DFT results

compound, symmetry, system, functional, remark, result
amorphous phase of In-Ga-Zn-O with 2:1:1 cation stoichiometry, -, "Zn atom (neighbours O at 1.94, 2.01 and 2.03 Å; H at 1.67 Å; nearest metal In at 2.95 Å; 1.67 Å from the defect) at interstitial H (charge -1; as H on metal; nearest metals Zn at 1.7 Å, In at 2.0 Å, Ga at 2.7 Å, In at 3.2 Å and In at 3.3 Å)", LAK on r2SCAN geometries, "such values missed their lab check; a learned potential made the glass; usually not the lowest form at this charge; the sign means little, as η is near 1", zinc-67 quadrupolar coupling C_Q -22.6 MHz; ηQ 0.92
reaction RuF* → Ru* + F* on Ru/Si-terminated CsCl-type RuSi(110), -, -, harmonic transition-state theory on rev-vdW-DF2, this method missed its lab check on barriers, "lg(k_fwd/s⁻¹) at 200 °C 4.2; lg(k_fwd/s⁻¹) at 300 °C 5.6; lg(k_fwd/s⁻¹) at 400 °C 6.6; common logarithm of the rate constant of the back reaction in s⁻¹ per site, at 300 °C and unit coverages 7.2"
clean Cu(111), -, "reaction triazole → C2H2N3* + H* (by C-H scission; triazole = 1,2,4-triazole), cell footprint 0.88 nm²", optB88-vdW//r2SCAN+rVV10, not checked against measurements, energy change of reaction from isolated reactants to adsorbed products -0.44 eV
5-layer stack of WSe2 in AbA CaC AcA CaC AcA stacking, -, "stacking sequence read from the bottom up, capital letters denote anions", r2SCAN+rVV10, not checked against measurements, "V_5 − V_4 (mean electrostatic potential at each layer's atoms, layers numbered from the bottom) -7.2 mV; areal density of electrons transferred upward from layer 4 to layer 5 0.10 ×10¹² cm⁻²"
"ZrO2:Sc (Pca2₁, 6.25% cation-site substitution, 1.56% of O sites vacant for charge balance)", -, "Zr30Sc2O63 SQS (one configuration), (111) film, in-plane strain +3% biaxial, single domain, long axis labelled 1, polarization axis labelled 3 with its sense taken from the fluorite parent", r2SCAN+rVV10, not checked against measurements; the polar phase is strongly distorted, piezoelectric stress coefficient e33 -2.03 C m⁻²; piezoelectric stress coefficient e31 -3.43 C m⁻²; piezoelectric stress coefficient e32 -3.10 C m⁻²; piezoelectric stress coefficient e15 -0.34 C m⁻²; piezoelectric stress coefficient e24 1.08 C m⁻²
gas-phase reaction SnMe3(iPr) → SnHMe3 + propene, -, -, PBE0-D3(BJ), not checked against measurements, "ΔH^‡(298 K), single step 320.2 kJ/mol; single-step entropy of activation, ΔS‡, at 298 K and 1 bar 1 J/(mol K)"
"La,Gd-codoped polar orthorhombic (Pca2_1) HfO2 with La on 6.25% and Gd on 6.25% of the cation sites and compensating vacancies on 3.12% of the O sites", -, "zero stress, single Hf28La2Gd2O62 SQS, single domain, axis 1 ∥ long axis, axis 3 ∥ P (fluorite reference)", r2SCAN, not checked against measurements, C11 344 GPa; C22 380 GPa; C33 383 GPa; C23 134 GPa; C13 113 GPa; C12 141 GPa
gas-phase ion-pair formation e⁻ + SiF(OEt) → Si(OEt)⁺ + F⁻ + e⁻, -, -, ωB97M-V//ωB97X-D3(BJ), not checked against measurements, 0 K thermochemical threshold energy 9.15 eV
a-SiCN:H with 39 at.% H (modeled as Si36N22C28H54), -, "reaction Si-H + CH3OH → Si-OCH3 + H2 of one molecule with one Si-H bond, for a single site chosen for its low-energy transition state, bond length 1.5 Å, the Si under attack bound to 2 H, 1 N and 1 C and the departing H to 1 Si", r2SCAN+rVV10, the glass is a bond-switching model, "zero-point contribution to the precursor-state energy (referenced to the gas-phase molecule and pristine glass) 0.03 eV; ΔZPE‡ relative to the separated gas molecule and glass host -0.08 eV; ZPE of products minus ZPE of reactants (free gas and empty glass as reactants, by-product removed to the gas phase) -0.18 eV"
a vacancy of Li at the 180° domain wall on (11-20) in R3c LiTaO3, -, "the Y wall, charge -1, defect at (0.25, 0.25, 0.25) of the non-polar parent's rhombohedral cell, one defect per 81 Å² of wall", PBEsol on r2SCAN+rVV10 geometries, "not checked against measurements; uncorrected for its images' field, which can attract the wall", "activation energy for the domain wall to step through the defect (easier direction) 0.068 eV; domain-wall step barrier through the defect, harder direction 0.093 eV; overall migration barrier of the domain wall past the defect in the easier direction 0.163 eV; overall energy barrier for the domain wall to pass the defect, harder direction 0.164 eV"
gas-phase reaction ZnMe(NiPr2) → ZnHMe + iPrN=CMe2, -, -, ωB97M-V//PBE0-D3(BJ), not checked against measurements, reaction enthalpy ΔHr at T = 298 K 89.1 kJ/mol; reaction free energy at 298 K and 1 bar 41 kJ/mol; reaction free energy at 500 K and 1 bar 6 kJ/mol; reaction free energy at 700 K and 1 bar -29 kJ/mol
amorphous In-Zn mixed oxide with a molar In-to-Zn ratio of 1:1, -, "12 non-hydroxyl O atoms (those within 4 Å of the defect) at interstitial H (charge +1; as a hydroxyl; nearest metals Zn at 2.3 Å, Zn at 2.5 Å, In at 2.6 Å, Zn at 2.9 Å and In at 2.9 Å)", r2SCAN, "not checked against measurements; a learned potential made the glass; without the cell's charged background, about 0.2 eV higher per unit of positive charge", "average O 1s XPS binding-energy shift (initial-state approximation, referenced to the same atoms without the defect) 0.09 eV"
Ge(100)-2×1 saturated with one SH and one H per dimer (SH groups aligned on one side of the row), -, "band of the bend of SH bonded to Ge (4 modes per cell), cell covering 1.3 square nanometres", r2SCAN+rVV10, -, intensity-weighted centroid of the harmonic frequencies 730 cm-1; vibrational wavenumber in the harmonic approximation with hydrogen exchanged for deuterium 531 cm-1
gaseous SnHMe3, -, name: hydridotrimethyltin, binary-encounter-Bethe (BEB) theory on Hartree-Fock orbitals with an ωB97M-V threshold, not checked against measurements, maximum total electron-impact ionization cross section 13.6 Å²; position of the maximum in the electron ionisation cross-section 66 eV
AlSb, -, F interstitial defect, HSE06, -, "shortest F–Al bond length, q = +1 1.73 Å; shortest F–Al bond length, q = -1 1.93 Å"
SiO2 on Si0.5Ge0.5(001) strained to Si, -, "Si dangling bond (backed by two Si and one Ge, a model of the Pb1 centre) near the interface, 1.0 Å into the Si0.5Ge0.5 from interface 1, total charge +1, reaction: Si-H + H in a bond of the channel → bare Si + H2", HISS, one path at one site in one model; the same calculation in HSE06 missed its lab check, reverse energy barrier 0.70 eV
gaseous WF6, -, name: tungsten hexafluoride, binary-encounter-Bethe (BEB) theory on Hartree-Fock orbitals with an ωB97M-V threshold, not checked against measurements; Hartree-Fock's electronic state may differ from DFT's, maximum total electron-impact ionization cross section 8.70 Å²; position of the maximum in the electron ionisation cross-section 130 eV
low-density non-crystalline InGaZnO4 (mass density 5.24 g/cm³), -, "Zn atom (bonded to 4 O at 1.89 to 2.10 Å), sample 3, generated by quenching, no defect introduced", LAK on r2SCAN geometries, such values missed their lab check; a learned potential made the glass, zinc-67 quadrupolar coupling C_Q 24.7 MHz
the reaction Rh(acac)3* → Rh(CH3C(O)CHC(CH2)O)(acac)2* + H* on Rh(211), -, acac: acetylacetonate, RPBE//rev-vdW-DF2, -, energy barrier for the surface reaction from the adsorbed initial state 1.32 eV; transition-state energy relative to the gas-phase reactant 1.34 eV
the gas-phase reaction SiCl3OCH(CH3)2 → CH3CHCH2 + SiCl3OH, -, -, r2SCAN+rVV10//PBE0-D3(BJ), the same calculation in ωB97M-V missed its lab check on main-group barriers, ΔH‡_298 (single step) 201.8 kJ/mol
"atomic H adsorbed on TiN(111), with a full layer of O in the places of the next N, and H on one O in three", -, areal density of adsorbates: 1.08 nm⁻², RPA@PBEsol//r2SCAN+rVV10, "not checked against measurements; an idealized termination; at best metastable, as a reacted form is lower in r2SCAN+rVV10", adsorbate binding energy Eb (more negative = stronger binding) -1.98 eV
gallium-doped wurtzite AlN (16.7% of cation sites), -, "fully relaxed, single Al40Ga8N48 SQS, single domain", LDA, not checked against measurements, "piezoelectric stress coefficient e33 1.45 C m⁻²; piezoelectric stress coefficient e31 -0.62 C m⁻²; piezoelectric stress coefficient e15 -0.37 C m⁻²; effective piezoelectric stress coefficient e31,f of a clamped film -1.03 C m⁻²"
a bilayer of WSSe (S-W-Se from the bottom) on MoSe2 in AbA CaC stacking, -, "sites lettered from the bottom, anions in capitals, strained to a common lattice", HSE06 on r2SCAN+rVV10 geometries, not checked against measurements, energy of the valence band top at the Gamma point measured from the vacuum level above -4.903 eV; share of the VBM partial charge density in layer 1 from the bottom 53 %; share of the VBM partial charge density in layer 2 from the bottom 47 %; E_CBM(K) − E_vac (top side) -3.443 eV; share of the CBM partial charge density in layer 1 from the bottom 0.00 %; share of the CBM partial charge density in layer 2 from the bottom 100 %
gas-phase reaction Sc(OtBu)3 → Sc(OH)(OtBu)2 + Me2C=CH2, -, -, PBE0-D3(BJ), not checked against measurements, "ΔH^‡(298 K), single step 259.6 kJ/mol; single-step entropy of activation, ΔS‡, at 298 K and 1 bar -15 J/(mol K)"
gas-phase reaction RhCp(C4H6) → Rh(C4H6) + Cp, -, C4H6: butadiene, a collision-limit estimate on ωB97M(2)//PBE0-D3(BJ), not checked against measurements; far from the other functionals, "upper-bound log10 k(p→∞) at 200 °C, with k in s⁻¹ -31.4; upper-bound log10 k(p→∞) at 300 °C, with k in s⁻¹ -22.3; upper-bound log10 k(p→∞) at 400 °C, with k in s⁻¹ -15.8"
YAl2, Fd-3m, Y self-interstitial, PBEsol + transition-state theory with r2SCAN vibrations, the same calculation in r2SCAN missed its lab check on diffusion in compounds; its lowest form is Y on Al's site plus Al interstitial; a lower path may exist, log10 of the defect diffusion coefficient in cm²/s at 300 °C -14.0
polar o-phase (Pca21) ZrO2 (101) film with 8 layers of metal ions and vacuum on both sides, -, "polar axis: c, adsorbed H2O: 1 per face, cell area: 37 Å²", one-shot HSE06 on r2SCAN+rVV10 orbitals and geometries, not checked against measurements, "relative energy of the parent bulk polymorph, referenced to bulk monoclinic P21/c 62.4 meV per cation"
TiN(001)–monoclinic HfO2(010)–TiN(001) sandwich structure, -, Ti atom (bonded to 1 H at 1.92 Å and 5 N at 2.01 to 2.14 Å; bonded to the added H; in the electrode's outer plane) at H on O's site (1.8 Å into the monoclinic HfO2(010) from the electrode's outer plane) in a stack, PBEsol ΔSCF on r2SCAN geometries, "atoms' shifts narrowly missed their lab check; one small model of the interface; the stack has a lower, rebuilt form", "BE(Ti 2p3/2) from the Fermi level after calibration against a single measured line 455.30 eV; EB(Ti 2p) − mean EB(Ti 2p, defect-free electrode interior) -0.22 eV; initial-state contribution to the Ti 2p core-level shift relative to the mean line position inside the electrode without the defect -0.30 eV; screening term of ΔBE(Ti 2p) vs. avg. BE inside the electrode without the defect 0.08 eV"
"methylated amorphous SiO2 (a model of SiOCH), with 2.8 Si-CH3 and 1.4 OH per nm²", -, "reaction O-H* + AlMe2(OiPr) → O-AlMe(OiPr)* + CH4 (AlMe2(OiPr) = isopropoxodimethylaluminium), 1.45 nm² cell, gas at 10 Pa", transition-state theory on ωB97M-V//r2SCAN+rVV10, r2SCAN+rVV10 missed its lab check on sticking probabilities; one patch of a glass that a learned potential made; the slab may have a lower form; with estimated vibrations, "lg(k/s⁻¹) for the reaction starting from the adsorbed state, 250 °C 4.1"
cubic Sc2O3, Ia-3, "Cu substitutional on Sc, substitutional 8a site bonded to 6 O, mean bond length at the site 2.12 Å, chemical-potential limit that minimises the formation energy, μ_Cu − μ_Cu(elemental) = -0.47 eV, μ_Sc − μ_Sc(elemental) = -8.01 eV", r2SCAN with HSE06 band edges, not checked against measurements, formation energy at the VBM for charge state +2 -0.06 eV; formation energy at the VBM for charge state +1 0.47 eV; formation energy at the VBM for charge state 0 1.29 eV; formation energy at the VBM for charge state -1 3.57 eV; formation energy at the VBM for charge state -2 7.34 eV; defect formation energy at mid-gap 0.72 eV
Zn-doped wurtzite Al0.67Sc0.33N with 12.5% cation substitution and compensating N vacancies on 4.17% of N sites, -, "zero pressure, one Al26Sc16Zn6N46 SQS", r2SCAN, -, longitudinal sound velocity v33^D 7.97 km s⁻¹
"fluorinated wurtzite ZnO(10-10), with 11.9 F per nm²", -, "surface Zn atom (bonded to 3 O, and to Cl of the adsorbate; 2.6 Å below the adsorbate-free surface's top heavy atom) beside reacted MoO2Cl2 (split into ClMoO2 (on F, O and Zn) and Cl (on Zn)), adsorbed at an areal density of 0.75/nm²", PBEsol ΔSCF on r2SCAN+rVV10 geometries, "its lab check passed, but had no case like this; the surface is metastable, as it has a lower form; its calibration, in a metal, may not carry over; other products may be lower", "Zn 2p3/2 binding energy (referenced to the vacuum level of the adsorbate-free surface, calibrated to one measured line) 1027.90 eV"